With LDA, we obtain for magnesium chloride hydroxide (Mg(OH)Cl) (No. 160) a TDDFT absorption depth at 30.4 nm of 52.5 nm, a TDDFT absorption depth at 58.4 nm of 12.2 nm, a TD-DFT reflectivity R at λ = 30.4 nm of 0.29 %, a TD-DFT reflectivity R at λ = 58.4 nm of 8.1 % and an α⁻¹(30.4 nm)/α⁻¹(58.4 nm) of 4.3.
Calculations on KMgCl3 (Pm-3m) with LDA yield a TDDFT absorption depth at 30.4 nm of 106.8 nm, a TDDFT absorption depth at 58.4 nm of 12.7 nm, a TD-DFT reflectivity R at λ = 30.4 nm of 0.47 %, a TD-DFT reflectivity R at λ = 58.4 nm of 5.2 % and an α⁻¹(30.4 nm)/α⁻¹(58.4 nm) of 8.4.
Calculations on Gd2Mo2C3 (C2/m) with LDA yield a TDDFT absorption depth at 30.4 nm of 13.4 nm, a TDDFT absorption depth at 58.4 nm of 10.1 nm, a TD-DFT reflectivity R at λ = 30.4 nm of 1.32 % and a TD-DFT reflectivity R at λ = 58.4 nm of 6.9 %.
With r2SCAN, we obtain for sodium trichloride (NaCl₃) (No. 62) a TDDFT absorption depth at 30.4 nm of 116.1 nm, a TDDFT absorption depth at 58.4 nm of 11.3 nm, a TD-DFT reflectivity R at λ = 30.4 nm of 0.23 %, a TD-DFT reflectivity R at λ = 58.4 nm of 7.9 % and an α⁻¹(30.4 nm)/α⁻¹(58.4 nm) of 10.3.
Calculations on B5 Pt4 Tc3 (No. 187) with LDA yield a TDDFT absorption depth at 30.4 nm of 11.8 nm, a TDDFT absorption depth at 58.4 nm of 4.7 nm, a TD-DFT reflectivity R at λ = 30.4 nm of 1.54 % and a TD-DFT reflectivity R at λ = 58.4 nm of 34.6 %.
With LDA, we obtain for CsCl-type IrAl a TDDFT absorption depth at 30.4 nm of 23.2 nm, a TDDFT absorption depth at 58.4 nm of 7.2 nm, a TD-DFT reflectivity R at λ = 30.4 nm of 1.04 % and a TD-DFT reflectivity R at λ = 58.4 nm of 25.2 %.
Calculations on B1 Ru3 Zr1 (No. 221) with r2SCAN yield a TDDFT absorption depth at 30.4 nm of 15.8 nm, a TDDFT absorption depth at 58.4 nm of 6.2 nm, a TD-DFT reflectivity R at λ = 30.4 nm of 1.74 % and a TD-DFT reflectivity R at λ = 58.4 nm of 26.5 %.
With LDA, we obtain for dirubidium trisulfide (Rb₂S₃) (No. 36) a TDDFT absorption depth at 30.4 nm of 69.0 nm, a TDDFT absorption depth at 58.4 nm of 10.2 nm, a TD-DFT reflectivity R at λ = 30.4 nm of 0.42 %, a TD-DFT reflectivity R at λ = 58.4 nm of 7.4 % and an α⁻¹(30.4 nm)/α⁻¹(58.4 nm) of 6.7.
Calculations on Be1 Cl4 Ra1 (No. 88) with LDA yield a TDDFT absorption depth at 30.4 nm of 176.2 nm, a TDDFT absorption depth at 58.4 nm of 9.3 nm, a TD-DFT reflectivity R at λ = 30.4 nm of 0.34 %, a TD-DFT reflectivity R at λ = 58.4 nm of 12.5 % and an α⁻¹(30.4 nm)/α⁻¹(58.4 nm) of 18.9.
With r2SCAN, we obtain for C1 Ir2 Mo2 (No. 166) a TDDFT absorption depth at 30.4 nm of 8.9 nm, a TDDFT absorption depth at 58.4 nm of 4.2 nm, a TD-DFT reflectivity R at λ = 30.4 nm of 2.2 % and a TD-DFT reflectivity R at λ = 58.4 nm of 35.3 %.
With r2SCAN, we obtain for W3Pt (P21/m) a TDDFT absorption depth at 30.4 nm of 12.9 nm, a TDDFT absorption depth at 58.4 nm of 4.7 nm, a TD-DFT reflectivity R at λ = 30.4 nm of 0.90 % and a TD-DFT reflectivity R at λ = 58.4 nm of 39.4 %.
With LDA, we obtain for lanthanum pentaphosphide (LaP₅) (No. 11) a TDDFT absorption depth at 30.4 nm of 92.8 nm, a TDDFT absorption depth at 58.4 nm of 17.5 nm, a TD-DFT reflectivity R at λ = 30.4 nm of 0.44 %, a TD-DFT reflectivity R at λ = 58.4 nm of 6.8 % and an α⁻¹(30.4 nm)/α⁻¹(58.4 nm) of 5.3.
Calculations on Al2 B2 Ru3 (No. 65) with LDA yield a TDDFT absorption depth at 30.4 nm of 26.2 nm, a TDDFT absorption depth at 58.4 nm of 7.3 nm, a TD-DFT reflectivity R at λ = 30.4 nm of 0.95 % and a TD-DFT reflectivity R at λ = 58.4 nm of 26.3 %.
Calculations on Be1 Ir2 Ru1 (No. 123) with r2SCAN yield a TDDFT absorption depth at 30.4 nm of 15.7 nm, a TDDFT absorption depth at 58.4 nm of 4.2 nm, a TD-DFT reflectivity R at λ = 30.4 nm of 1.75 % and a TD-DFT reflectivity R at λ = 58.4 nm of 31.3 %.
With LDA, we obtain for B1 La1 Pt2 (No. 180) a TDDFT absorption depth at 30.4 nm of 16.1 nm, a TDDFT absorption depth at 58.4 nm of 7.2 nm, a TD-DFT reflectivity R at λ = 30.4 nm of 1.6 % and a TD-DFT reflectivity R at λ = 58.4 nm of 10.5 %.
With LDA, we obtain for Ir1 La1 Os5 Zr2 (No. 107) a TDDFT absorption depth at 30.4 nm of 13.9 nm, a TDDFT absorption depth at 58.4 nm of 6.4 nm, a TD-DFT reflectivity R at λ = 30.4 nm of 2.04 % and a TD-DFT reflectivity R at λ = 58.4 nm of 18.0 %.